Simulation summary

1. IrCo3Ni (space group Imm2), -1% biaxial strain in the (010) plane: PBEsol density of states within about 0.4 eV of the Fermi level 1.319 states/eV per atom, largest spin moment on one atom 1.608 μB, energy relative to the unstrained cell 2.805 meV/atom, mean in-plane stress, positive in tension -3.978 GPa